Simulation summary

bare alpha-Al2O3(1-102), recoil ejection of O from the surface, kick along the outward normal to the O atom, which has 4 O-Al bonds to the surface and lies 0.92 Å below the highest atom, 1.22 nm² cell at 0 K, one trajectory after a recoil of 13.66 eV; r2SCAN molecular dynamics; instantaneous Ek of O in the surface-normal direction at 4.26 fs 12.49 eV; instantaneous Ek of O in the surface-normal direction at 8.84 fs 10.17 eV; instantaneous Ek of O in the surface-normal direction at 13.08 fs 8.07 eV; instantaneous Ek of O in the surface-normal direction at 18.97 fs 5.68 eV; instantaneous Ek of O in the surface-normal direction at 26 fs 4.03 eV; instantaneous Ek of O in the surface-normal direction at 32.81 fs 3.06 eV